First-principles data

| crystal | symmetry | method | cell volume per atom [Å3/atom] |
|---|---|---|---|
| rhombohedral Y3GaAlN5 | R3m | HSE06 | 15 |